Q: What does PBEsol give for In2Ga2Al3Sb7 (space group R3m, #160)?
A: The elastic modulus C44 is 23.47 GPa, the Poisson's ratio (Hill) is 0.277, the estimated Vickers hardness (empirical correlation) is 3.900 GPa, the longitudinal acoustic velocity (polycrystalline average) is 4.064 km s⁻¹, the vt (polycrystal) is 2.259 km s⁻¹ and the θD from the mean sound velocity is 239.7 K.

Q: What does PBEsol give for beta-beryllium oxide (+1.2% biaxial strain in the (100) plane)?
A: The E(ε) − E(0) is 2.467 meV per atom and the average in-plane stress (σxx + σyy)/2 (tensile > 0) is 4.876 GPa.

Q: What does HSE06 give for BaCaAg2AsP (space group C2/m, #12)?
A: The formation enthalpy is -0.85 eV/atom.

Task: estimate the r²SCAN result for Y3LuO8 (space group Cm).
Answer: mass density 6.212 g/cc, mean NN distance 1.979 Å, cell parameter a 13.36 Å, b-axis length 3.692 Å, unit cell dimension c 6.755 Å and ∠(a, c) of the conventional cell 113.9 degrees

Q: What does r2SCAN+rVV10+SOC give for Ta2AgCu5 (space group P4/mmm, #123) (remark: doubtful: it includes the strain energy of another functional's geometry)?
A: The formation enthalpy is 0.18 eV/atom.

Q: What does PBEsol give for Lu2Sc3AgSe8 (space group R3m, #160)?
A: The volume is 25.5 A^3/atom.

Task: estimate the rev-vdW-DF2 result for NbRu2In (space group Fm-3m, #225).
Answer: mean density of states in a window of roughly ±0.2 eV centred on EF 0.113 states/eV per atom

Q: What does PET-MAD-S 1.6+D3(BJ) (machine-learned potential) give for Li2MgCdAs2 (space group P-4m2, #115)?
A: The bulk elastic modulus is 54 GPa.

Q: What does r²SCAN give for CdIn4As4Se (space group R3m) (remark: without LO-TO splitting)?
A: The highest Γ-point phonon frequency is 225 1/cm.

Task: estimate the r²SCAN result for TaAu3 (space group Pmmn, #59).
Answer: formation enthalpy -0.01 eV/atom

Task: estimate the MACE-MPA-0 (machine-learned potential) result for Pb3ZrTi2O9 (space group P4mm, #99).
Answer: formation enthalpy -2.50 eV/atom

Q: What does PET-OMat-S (machine-learned potential) give for Ti2V3Mn (space group R-3m, #166)?
A: The volume is 14.3 A^3/atom.